* Al$_3$In$_3$P$_5$As (P1), $\mathrm{Pb_{In}}$ center (site 2 of 3), 1 in 6: SCAN (remark: doubtful: it includes the strain energy of another functional's geometry) ΔE$_{sub}$ 1.7 eV
* intermetallic NbMn$_4$In (F-43m), $\mathrm{Hg_{In}}$ center, 1 in 4: DFT (PBEsol) ΔE$_{sub}$ 0.6 eV
* strontium niobium oxide (Sr$_2$NbO$_4$) (I4/mmm), $\mathrm{Zr_{Nb}}$ center, 1 in 5: r2SCAN+rVV10 ΔE$_{sub}$ -2.3 eV
* bismuth selenide (Bi$_{10}$Se$_3$) (R-3m), $\mathrm{P_{Se}}$ center (3-fold site), 1 in 12: r2SCAN+D3(BJ)-ATM ΔE$_{sub}$ 1.0 eV
* CuAu-ordered copper indium disulfide (P-4m2), $\mathrm{Ag_{In}}$ center, 1 in 8: SevenNet-l3i5 (machine-learned potential) ΔE$_{sub}$ 1.4 eV
* intermetallic ScHf$_2$Zn$_9$ (C2/m), $\mathrm{Cd_{Zn}}$ center (site 2 of 3), 1 in 27: r2SCAN+SOC (remark: doubtful: it includes the strain energy of another functional's geometry) ΔE$_{sub}$ 0.5 eV
* D03 AlCu$_3$, $\mathrm{Sb_{Al}}$ center, 1 in 8: WC (remark: doubtful: it includes the strain energy of another functional's geometry) ΔE$_{sub}$ 1.7 eV
* intermetallic Ca$_2$Pt$_3$CuGa$_4$ (P-4m2), $\mathrm{Na_{Ca}}$ center, 1 in 8: GAM (remark: doubtful: it includes the strain energy of another functional's geometry) ΔE$_{sub}$ 1.0 eV
* diiron trioxide (R-3c), $\mathrm{Co_{Fe}}$ center, 1 in 16: DFT (PBEsol) (remark: doubtful: the cells may be in different spin or electronic states, so their differences needn't come from the stated change) ΔE$_{sub}$ 0.4 eV
* lanthanum orthotantalate (Cmc2$_1$), $\mathrm{Co_{Ta}}$ center, 1 in 4: DFT (r2SCAN) ΔE$_{sub}$ 9.3 eV
* weberite-type Ag$_2$Te$_2$O$_7$, $\mathrm{Nb_{Te}}$ center (site 2 of 2), 1 in 8: DFT (LDA) (remark: doubtful: it includes the strain energy of another functional's geometry) ΔE$_{sub}$ -5.8 eV
* NbRbCs$_2$OF$_5$ (I4mm), $\mathrm{In_{Nb}}$ center, 1 in 4: DFT (PBEsol) (remark: doubtful: a missing or small moment may come from starting with too little spin, or none) ΔE$_{sub}$ 1.0 eV
* BaPt4Ge12 (Im-3), Zn substituting for Pt, 1 in 8: hybrid DFT (HSE06) (remark: doubtful) ΔE$_{sub}$ 2.0 eV
* calcium manganese fluoride (CaMnF$_6$) (Fm-3m), $\mathrm{Fe_{Mn}}$ center, 1 in 4: WC (remark: doubtful: it includes the strain energy of another functional's geometry) ΔE$_{sub}$ 2.5 eV
* L12 Ni3Ge (Pm-3m), Sn substituting for Ge, 1 in 8: hybrid DFT (HSE06) (remark: doubtful: it includes the strain energy of another functional's geometry) ΔE$_{sub}$ 0.5 eV
* cubic Ti$_3$Sb, $\mathrm{Sn_{Sb}}$ center, 1 in 8: PET-MAD-S 1.6 (machine-learned potential) ΔE$_{sub}$ 0.6 eV